BaYAgSe3 in P21/m, (10-1) surface, ending in Ba over Se, from the bulk band edges / r2SCAN+rVV10 / ionization potential 2.9 eV